| formula | space group | case | method | remark | effective mass of electrons [m₀] |
|---|---|---|---|---|---|
| Ga₄In₂S₅Se | Cm | - | rev-vdW-DF2 | - | 0.15 |
| ordered In₀.₂Sc₀.₈N | I4/m | - | DFT (r2SCAN) | - | 0.52 |
| delafossite CuO₂Sc | R-3m | - | hybrid DFT (HSE06) | - | 0.68 |
| LuO₈ScTa₂ | P2 | (100) in-plane biaxial strain of +1.5%, no out-of-plane cell relaxation | DFT (PBEsol) | doubtful | 2.18 |